{"formula": "gas-phase ion-pair formation e⁻ + i-C3F7CN → CF3CFCN⁻ + CF3⁺ + e⁻", "case": "parent molecule: heptafluoroisobutyronitrile", "xc": "r2SCAN-D4//ωB97X-D3(BJ)", "remark": "not checked against measurements", "thermochemical threshold Eth(0 K) [eV]": 9.64}
{"formula": "gas-phase ion-pair formation e⁻ + Te(vinyl) → Te⁻ + C2H3⁺ + e⁻", "xc": "B2GP-PLYP-D3(BJ)//ωB97X-D3(BJ)", "remark": "not checked against measurements", "thermochemical threshold Eth(0 K) [eV]": 9.38}
{"formula": "LaRu3B2", "sg": "P6/mmm", "case": "r2SCAN structure", "xc": "HSE06 + Boltzmann transport with a constant mean free path", "remark": "not checked against measurements", "three-axis average of the transverse orbital MR at a field-mean free path product of 100 T nm [%]": 1.1, "three-axis average of the transverse orbital MR at a field-mean free path product of 1000 T nm [%]": 32, "orbital magnetoresistance with field parallel to current (average of three axes, B times mean free path = 100 T nm) [%]": 0.44, "orbital magnetoresistance with field parallel to current (average of three axes, B times mean free path = 1000 T nm) [%]": 11}
{"formula": "Ru on W's site in amorphous Ta40W35Si25", "case": "mean over sites", "xc": "DFT (r2SCAN)", "remark": "not checked against measurements; a learned potential made the glass; only 2 sites gave a value", "substitutional energy with respect to bulk ruthenium and bulk tungsten [eV]": -0.85}
{"formula": "amorphous HfO2 on monolayer WSe2", "case": "O atom (bonded to 4 Hf at 2.09 to 2.44 Å; 3.0 Å into the amorphous HfO2 from the interface) in a stack", "xc": "HSE06 ΔSCF on HSE06+D3(BJ) geometries", "remark": "atoms' shifts narrowly missed their lab check; one small model of the interface", "core-level shift (CLS) of O 1s from its mean binding energy at interior sites of the amorphous HfO2 [eV]": -0.15}
{"formula": "freestanding (101)-oriented ZrO2 thin film 8 cation layers thick, cut from the ferroelectric orthorhombic Pca2_1 phase", "case": "polar axis c, with 3 HCl taken up on each face per 37 Å² cell", "xc": "PBEsol on r2SCAN+rVV10 geometries", "remark": "not checked against measurements", "E_rel of the parent crystal (reference: bulk monoclinic P21/c) [meV per cation]": 52.3}
{"formula": "w-AlN with 6.25% Zr and 2.08% compensating vacancies on the cation sublattice", "case": "stress-free, one quasi-random Al44Zr3N48 cell", "xc": "r2SCAN+rVV10", "effective coordination number of Al": 4.0, "mean bond distance of Al to its bonded neighbours [Å]": 1.892, "effective coordination number of Zr": 3.9, "mean bond distance of Zr to its bonded neighbours [Å]": 2.055, "effective coordination number of N": 3.9, "mean bond distance of N to its bonded neighbours [Å]": 1.898}
{"formula": "Cu2O(100) with 5.6×10¹⁴ cm⁻² bridging OH (copper native oxide model)", "case": "reaction O-H* + Ru(tmm)(CO)3 → O-Ru(CO)3(tmm·H)* (Ru(tmm)(CO)3 = tricarbonyl(trimethylenemethane)ruthenium), 1.43 nm² cell", "xc": "r2SCAN+rVV10", "newly formed H-C bond length in the product [Å]": 1.09, "newly formed Ru-O bond length in the product [Å]": 2.14}
{"formula": "C", "sg": "Fd-3m, #227", "case": "substitutional gallium atom, in its lowest form at each charge", "xc": "DD-r2SCAN", "lowest eigenvalue of the elastic dipole tensor in charge state 0 (positive for lattice expansion) [eV]": 25.1, "middle principal value of the elastic dipole tensor Pij at q = 0 (positive = expands the crystal) [eV]": 34.7, "elastic dipole tensor, max. principal value (q = 0, > 0 for expansion) [eV]": 34.7}
{"formula": "polar orthorhombic (Pca21) HfO2 with Gd on 6.25% of the cation sites and Ta on 6.25% of the cation sites", "case": "stress-free, one quasi-random Hf28Gd2Ta2O64 cell, uniform polarization reversal with the polar and spacer layers swapping roles", "xc": "DFT (r2SCAN)", "remark": "not checked against measurements", "energy offset of the reversed-polarization state from the starting state, without dopant migration [meV per formula unit]": -2.3, "half the switched polarization along c [μC cm⁻²]": 51.5}
{"formula": "gaseous Zr(CH2tBu)Cl3⁻", "case": "doublet, anion of: trichloro(neopentyl)zirconium", "xc": "ωB97X-D3(BJ)", "centre-to-ligand Zr–C distance [Å]": 2.266, "centre-to-ligand Zr–Cl distance [Å]": 2.444, "narrowest C–Zr–Cl angle [degrees]": 97, "∠(C–Zr–Cl)_max [degrees]": 123, "minimum bond angle θ(Cl–Zr–Cl) [degrees]": 104, "largest Cl–Zr–Cl bond angle [degrees]": 132}
{"formula": "BH adsorbed on Ru(0001)", "case": "1.02 nm² cell", "xc": "r2SCAN+rVV10//rev-vdW-DF2", "average formation energy per adsorbate at a coverage of 21.6 nm⁻², relative to gas-phase BH3 and H2 [eV]": -1.61, "average formation energy per adsorbate at a coverage of 23.6 nm⁻², relative to gas-phase BH3 and H2 [eV]": -1.51}
{"formula": "substrate-free Hf0.5Zr0.5O2 film 8 cation layers thick, cut parallel to the (-101) plane of the monoclinic P21/c crystal", "case": "Hf and Zr in alternate planes, with 1 HF taken up on each face per 35 Å² cell", "xc": "r2SCAN+rVV10", "remark": "not checked against measurements; sensitive to the arrangement of H", "abs(E_vac(top face) − E_vac(bottom face)) [eV]": 0.00, "IE shift vs. bare film (from bulk Ev, avg. of both faces) [eV]": 0.92}
{"formula": "gaseous Ti(OtBu)⁺", "case": "triplet, rearranged, cation of: (tert-butoxo)titanium", "xc": "PBE0-D3(BJ)//ωB97X-D3(BJ)", "remark": "the singlet is spin-contaminated, so the true gap is probably about twice this", "E(singlet) − E(triplet) [eV]": 0.40}
{"formula": "reaction GaH3(CO)(g) → GaH2(CO)(g) + H(g)", "xc": "PBE0-D3(BJ)//ωB97X-D3(BJ)", "remark": "not checked against measurements", "bond dissociation energy (BDE) at 0 K [eV]": 2.93}
{"formula": "BaIr2P2", "sg": "I4/mmm, #139", "case": "r2SCAN structure", "xc": "r2SCAN + spin-orbit coupling + Boltzmann transport with a constant relaxation time", "remark": "the same calculation in r2SCAN missed its lab check on Hall coefficients for a constant mean free path; a component's sign depends on the scattering that is assumed", "295 K ordinary Hall coeff. (low field, B along a, − for electrons, + for holes) [×10⁻¹⁰ m³/C]": 0.330, "normal Hall coefficient at 295 K in a weak magnetic field parallel to c (negative for n-type conduction) [×10⁻¹⁰ m³/C]": -1.25, "directional mean of the ordinary Hall coefficient for ωcτ ≪ 1 at 295 K (RH < 0 for electrons) [×10⁻¹⁰ m³/C]": -0.197}
{"formula": "gaseous Hf(NCO)4", "case": "name: tetrakis(isocyanato)hafnium", "xc": "binary-encounter-Bethe (BEB) theory on Hartree-Fock orbitals with an ωB97M-V threshold", "remark": "not checked against measurements; Hartree-Fock's electronic state may differ from DFT's", "total electron-impact ionization cross section Q_ion(12 eV) [Å²]": 0.183, "total electron-impact ionization cross section Q_ion(15 eV) [Å²]": 1.39, "total electron-impact ionization cross section Q_ion(20 eV) [Å²]": 4.10, "total electron-impact ionization cross section Q_ion(30 eV) [Å²]": 10.1, "total electron-impact ionization cross section Q_ion(50 eV) [Å²]": 16.0, "total electron-impact ionization cross section Q_ion(70 eV) [Å²]": 18.1}
{"formula": "F_O in amorphous In-Ga-Zn-O (In:Ga:Zn = 10:1:1)", "case": "mean over sites", "xc": "DFT (r2SCAN)", "remark": "a learned potential made the glass; not checked against measurements; the sites that gave a value needn't be typical", "reaction energy ΔE for V_O (charge 0) + ½F2 → filled site (charge +1) with EF at the conduction band minimum (negative if favourable) [eV]": -4.99}
{"formula": "amorphous In-Ga-Zn oxide (In:Ga:Zn = 5:1:6)", "case": "O atom (neighbours Ga at 1.91 Å (which has 5 O), Zn at 1.94 Å (4 O), In at 2.08 Å (5 O)), defect-free, quenched sample 2, 1 eV broadening, energy scale calibrated to ZnO's measured peak", "xc": "r2SCAN with half a core hole", "remark": "not checked against measurements; a learned potential made the glass", "O K-edge XAS peak cross-section (1st of 3 peaks) [Mb]": 1.05, "σ_peak (O K-edge, 2nd of 3 peaks) [Mb]": 1.00, "O K-edge XANES peak cross-section (peak 3 of 3) [Mb]": 0.43}
{"formula": "cleavage of the Si–Br bond by water, assisted by H3PO4, in the Si(SiH3)3–Br cluster model of halogen-etched silicon in aqueous solution", "case": "3 further explicit waters, etchant at 1 mol/L, associative path", "xc": "ωB97M-V/SMD//B3LYP-D4", "remark": "this method missed its lab check; no saddle was found, so a constrained structure stands in for it", "ΔG‡(TS1) vs. separated reactants (Si–O formation, 25 °C) [kJ mol⁻¹]": 37.8}
{"formula": "unpassivated silicon (100) in the p(2×2) tilted-dimer structure", "case": "C atom (bonded to 3 H and Pt; C-Pt 2.10 Å) of intact adsorbed Pt(MeCp)Me3, coverage 0.85 per nm²", "xc": "HSE06 ΔSCF on r2SCAN+rVV10 geometries", "remark": "not checked against measurements; partly dissociated, with a bond stretched by over 18%; at best metastable, as a reacted form is lower; a charge-transfer final state, so the main line may lie higher", "core-level C 1s binding-energy shift (relative to C bonded to 3 H and Pt in gaseous Pt(MeCp)Me3) [eV]": -1.10}
{"formula": "Ta ad-cluster of 5 atoms on Cu(100)", "case": "unreacted with the surface", "xc": "r2SCAN+rVV10", "remark": "this method missed its lab check", "energy of the heaped or upright form less the flat-lying form [eV]": -0.34}
{"formula": "Si3N4 in non-crystalline form", "case": "reaction Si-N + NH3 → Si-NH2 + H-N of one molecule with one Si-N bond, at one 1.8 Å bond picked for a low transition state, with the attacked Si bonded to 4 N, and the leaving N to 3 Si at angles of 114° and 115° to the bond", "xc": "r2SCAN+rVV10", "remark": "this method missed its lab check on reaction energies; a learned potential made the glass; other bonds change too; the attacked bond doesn't fully break", "reaction free energy (25 °C, 1 bar of each gas) [eV]": 1.10, "reaction free energy (400 °C, 1 bar of each gas) [eV]": 1.79, "reaction free energy (900 °C, 1 bar of each gas) [eV]": 2.68}
{"formula": "orthorhombic (Pca2_1) Hf0.5Zr0.5O2(001) ferroelectric capacitor with Ti-terminated TiN(111) electrodes at zero bias", "case": "8 cation planes thick, ordered alloy, rock-salt TiN strained to fit the film, abrupt single-domain model, polarization counted from cubic fluorite, with 1/2 O removed for each outermost cation at its top interface", "xc": "LDA on r2SCAN+rVV10 geometries", "remark": "not checked against measurements", "ΦBn(P↑) − ΦBn(P↓), averaged over both interfaces [eV]": -0.03, "energy difference between polarization states (up minus down) [J/m2]": 0.00}